Crystal; Symmetry; Case; Theory; Remark; Formation energy with the Fermi level at midgap [eV]
CuBO2; I-42d; vacant O site, under the most favorable growth conditions for the defect; r²SCAN with HSE06 band edges; further charges may be stable; 2.70